DFT results

r²SCANh run on Cs2AgBiBr6 (space group Fm-3m, #225) finished: highest vibrational frequency at Γ including longitudinal-transverse optical splitting = 177 cm-1
r²SCAN+rVV10 run on Cu3N (space group Pm-3m) finished: highest vibrational frequency at Γ including longitudinal-transverse optical splitting = 689 cm-1, Γ-point LO phonon wavenumber = 689 cm-1